First-principles data

an O vacancy with 2 N in place of 2 O beside it near the interface of amorphous HfO2 on amorphous In2O3, 1.3 Å into the amorphous In2O3 from interface 1 | TASK (remark: one site in one model; shallow levels aren't counted; a nearby site is lower; a lower state of another sort isn't counted) | stable defect charge at EF − EV = 0, with EV that of a-In2O3 4 e | equilibrium charge state at EF = EC in a-In2O3 0.00 e